Q: What does HSEsol give for CdHgZn6Te3Se5 in Cm, No. 8 (remark: doubtful: it includes the strain energy of another functional's geometry)?
A: The formation energy referenced to the Cm phases of CdHgZn6Te8 and CdHgZn6Se8 is 25.15 meV/atom.